DFT results

Within HISS, Ca-site Na (Na_Ca) (6-fold site) in tetragonal Ca3Cu2 (space group P4/mbm) (1 in 18) is found to have an electronic DOS in a window of about ±0.4 eV centered on the Fermi energy of 0.526 states/eV per atom.
A neutral Pd-on-Sc antisite (Pd_Sc) in tetragonal NiPd2Sc (space group P4/mmm) (32-atom cell) was studied in LDA, where its electronic DOS in a window of about ±0.4 eV centered on the Fermi energy equals 1.020 states/eV per atom, its degree of spin polarisation around E_F equals -9.50 % and its maximum local spin moment equals 0.158 Bohr magnetons.